| compound | symmetry | system | theory | remark | result |
|---|---|---|---|---|---|
| orthorhombic TiTa4Hf3Si4 | Amm2, No. 38 | (001) plane strained biaxially by -1% | r²SCAN-L | - | density of states within about 0.4 eV of the Fermi level 0.526 states/eV per atom |
| In5Al2N3As4 | R3m | - | GGA-PBEsol | - | density of states within about 0.4 eV of the Fermi level 0.086 states/eV per atom |
| rhombohedral Ni3CrTe4 | R3m, No. 160 | parallel (FM) spin order | AM05 | - | density of states within about 0.4 eV of the Fermi level 0.763 states/eV per atom; spin polarisation near the Fermi level -12.74 %; largest spin moment on one atom 1.097 μB |
| RhSn2 | Cmce | +2% uniaxial strain along [100] | OFR2 | doubtful: the average over energy may be far from the value at the Fermi level itself, and can even change the other way | density of states within about 0.4 eV of the Fermi level 0.379 states/eV per atom |
| Ti2VMoTe8 | Pmm2 | - | rev-vdW-DF2 | - | density of states within about 0.4 eV of the Fermi level 0.645 states/eV per atom; spin polarisation near the Fermi level -7.12 %; largest spin moment on one atom 0.606 μB |
| β-Mn-type Al2Mo3C | - | (110) plane strained biaxially by -1.5% | TM | - | density of states within about 0.4 eV of the Fermi level 0.643 states/eV per atom |
| monoclinic Pt5Se9Te | Cm, No. 8 | uniaxially strained by -3.6% along [001] | r²SCAN+D3(BJ) | - | density of states within about 0.4 eV of the Fermi level 0.249 states/eV per atom; energy relative to the unstrained cell 5.634 meV/atom; uniaxial stress, positive in tension -2.273 GPa |
| tetragonal Co2Mn2Y | I4/mmm, No. 139 | +1% biaxial strain in (110), no Poisson relaxation | GGA-PBEsol | doubtful | density of states within about 0.4 eV of the Fermi level 0.935 states/eV per atom; largest spin moment on one atom 2.619 μB; energy relative to the unstrained cell 2.462 meV/atom; mean in-plane stress, positive in tension 2.865 GPa |
| monoclinic GaAl2Ir3Sr3Ba3 | Cm, No. 8 | uniaxially strained by +1.6% along [010] | HSEsol | - | density of states within about 0.4 eV of the Fermi level 0.658 states/eV per atom; energy relative to the unstrained cell 1.144 meV/atom; uniaxial stress, positive in tension 0.531 GPa |
| orthorhombic TiHfTe4 | Imma, No. 74 | - | r²SCAN+D3(BJ) | - | density of states within about 0.4 eV of the Fermi level 0.338 states/eV per atom; energy relative to the P2/c structure 28.36 meV/atom |
| Ti3SnSe3Te5 | P3m1 | on the lattice of Ti3VSe3Te5 | TM | - | density of states within about 0.4 eV of the Fermi level 0.611 states/eV per atom |
| triclinic Mo4TaSe10 | P1, No. 1 | at p = 3 GPa | HSE06+D3(BJ) | - | density of states within about 0.4 eV of the Fermi level 0.233 states/eV per atom |